{"formula": "hydroxylated α-cristobalite SiO₂(101) (single silanols, 4.9 OH/nm²)", "case": "band of the torsion of CH3 bonded to C (mixed with the skeletal bend at N bonded to two C and Si; rock of CH3 bonded to C; one mode per cell) at the reacting site after the step O-SiMe3* + SiH2(NEt2)2 → O-SiH2(NEt2)* + SiMe3(NEt2) (earlier: SiMe3(NMe2) binds at O-H and loses NMe2 as HNMe2), 1.6 nm² surface cell", "xc": "rev-vdW-DF2", "remark": "not checked against measurements; the product may have lower forms; less sure, as it couples to atoms that were held", "IR band intensity per simulation cell (electric field along the surface normal) [km/mol]": 0.2}
{"formula": "(0001) surface of β-Si₃N₄ bearing 6.0 NH₂ and 6.0 NH per square nanometer", "case": "band of the symmetric C-H stretch of CH3 bonded to C (one mode per cell) at the reacting site after the step N-H* + Ru(EtCp)(dmpd) → N-Ru(EtCp)* + Hdmpd (dmpd = 2,4-dimethylpentadienyl), 1.5 nm² surface cell", "xc": "rev-vdW-DF2", "remark": "not checked against measurements; the product may have lower forms", "IR band intensity per simulation cell (electric field along the surface normal) [km/mol]": 0.1}